Calculated properties

At the QSGW with the vertex level, beta-aluminum titanate (Cmcm, orthorhombic) shows a fundamental gap from vertex-corrected quasiparticle self-consistent GW of 6.43 eV and a minimum direct band gap from QSGW with vertex corrections of 6.65 eV.
At the r2SCAN+rVV10 level, wurtzite cadmium selenide shows a shear modulus of elasticity of 14 GPa and an E-modulus of 39 GPa. When it is measured, the shear modulus is 15 GPa (polycrystal, 298 K) and the Young's modulus is 50 GPa.
At the r²SCAN level, orthorhombic La2IrCu3 (Pmmn, orthorhombic) shows a B_0 of 83 GPa.
According to RPBE, a (221)-oriented surface of orthorhombic Mn3Pd5 (Cmmm, orthorhombic) (remark: on (221), next to Mn and Pd) has an activation barrier E_a for O2(ads) dissociation calculated with the RPBE functional of 0.096 eV and a RPBE dissociative adsorption energy of O2 (adjacent fragments) of -3.01 eV.
At the r2SCAN+U level, triclinic Cs3Cu4Hg(SO4)8 (P1, triclinic) shows a volume per atom of 15 Å^3/atom.
At the r²SCAN level, monoclinic Ba15CaCu16O24 (Cm, monoclinic) shows a net magnetic moment μ of 0.0 μB per atom.
According to r²SCAN, interstitial sulfur in orthorhombic InGaN2 (Pmc2_1, orthorhombic) has a binding energy for single-S insertion of -2.99 eV, an excess volume of the cell with one added S atom over the pristine cell of 21.1 Å^3 and a Δμ_tot of the cell upon incorporation of a single S atom of 0.00 Bohr magnetons.
At the r²SCAN level, hexagonal YPt2Al (P6_3/mmc, hexagonal) shows a shear modulus of elasticity of 50 GPa and an E-modulus of 134 GPa.
According to r2SCAN+rVV10, monoclinic Th2OsSb (P2_1/m, monoclinic) has an E_form of -0.7 eV per atom.
At the r²SCAN level, a (40-1)-oriented surface of monoclinic Rb2InGe4As7 (Cm, monoclinic) shows a surface energy per unit area of 0.3 J m-2.
According to r2SCAN+rVV10, SrBi2Se4 (R-3m) has a volumetric mass density of 6.60 g/cm^3, an energy relative to competing phases of 37 meV atom⁻¹ and a cohesive energy of 3.51 eV per atom.
According to r2SCAN+rVV10, tetragonal La4Sn2O (I4/mmm, tetragonal) has a particle elongation (Gibbs–Wulff construction) of 1, an equilibrium morphology flatness of 1.32, a Wulff area fraction of the main facet family of 41 %, a weighted surface energy of the Wulff shape of 0.829 J m-2, a formation energy of a 5 nm nanoparticle of -1.310 eV per atom and an ECS sphericity of 0.92.
At the HSE level, orthorhombic CdBeS2 (Pna2_1, orthorhombic) shows a calculated bandgap energy of 3.6 eV.
According to r²SCAN, a (221)-oriented surface of Cr3Si-type Nb3Os has a surface energy per unit area of 3.0 J m-2.
According to r2SCAN+rVV10, a (101)-oriented surface of orthorhombic Ag4Bi2O5 (Pnna, orthorhombic) has an electron affinity (semilocal DFT) of 3.03 eV and an ionisation energy I at the semilocal level of 5.01 eV.
According to RPA, on RPBE's structures, the (0001) surface of Zr2BS (P63/mmc) has a CO adsorption energy E_ads calculated within the random-phase approximation (RPA) of -2.79 eV.